Simulation summary

| crystal | case | theory | remark | relative energy (polar Pca2_1 film = 0) [meV per formula unit] |
|---|---|---|---|---|
| polar orthorhombic (Pca21) HfO2 with Al on 12.5% of the cation sites and compensating vacancies on 3.12% of the O sites | clamped to the polar phase's (111) plane at -2% biaxial strain, in its own lowest orientation, one quasi-random Hf28Al4O62 cell | PBEsol | not checked against measurements; a more distorted form of the stress-free polar phase is lower | 0.0 |
| Zn-doped antipolar orthorhombic Pbca Hf0.5Zr0.5O2 with 3.12% Zn on the cation sites and 1.56% charge-compensating O vacancies on the O sites | clamped to the polar phase's (111) plane at +2% biaxial strain, in its own lowest orientation, one quasi-random Zr16Hf15ZnO63 cell | LDA | not checked against measurements | 0.3 |
| lanthanum-doped HfO2 in the polar Pca2_1 phase, La on 6.25% of cation sites with compensating V_O on 1.56% of O sites | clamped to the polar phase's (001) plane at +1% biaxial strain, in its own lowest orientation, one quasi-random Hf30La2O63 cell | PBEsol | not checked against measurements | -5.3 |
| strontium-doped Hf0.5Zr0.5O2 in the polar Pca2_1 phase, Sr on 3.12% of cation sites with compensating V_O on 1.56% of O sites | clamped to the polar phase's (001) plane at -1% biaxial strain, in its own lowest orientation, one quasi-random Zr16Hf15SrO63 cell | r2SCAN+rVV10 | not checked against measurements | 0.0 |
| gadolinium-doped HfO2 in the polar Pca2_1 phase, Gd on 6.25% of cation sites with compensating V_O on 1.56% of O sites | clamped to the polar phase's (001) plane at -3% biaxial strain, in its own lowest orientation, one quasi-random Hf30Gd2O63 cell | PBEsol | not checked against measurements | -59.8 |
| polar orthorhombic (Pca21) HfO2 with Sn on 6.25% of the cation sites | clamped to the polar phase's (001) plane at -2% biaxial strain, in its own lowest orientation, one quasi-random Hf30Sn2O64 cell | LDA | not checked against measurements | -23.5 |
| monoclinic (P21/c) ZrO2 with Ce on 12.5% of the cation sites | clamped to the polar phase's (001) plane at 0% biaxial strain, in its own lowest orientation, one quasi-random Zr28Ce4O64 cell | r2SCAN | not checked against measurements | -16.6 |
| tetragonal (P42/nmc) HfO2 with Ce on 12.5% of the cation sites | clamped to the polar phase's (111) plane at 0% biaxial strain, in its own lowest orientation, one quasi-random Hf28Ce4O64 cell | PBEsol | the same calculation in r2SCAN+rVV10 missed its lab check; the tetragonal cell is distorted, and is tetragonal only on average | 37.2 |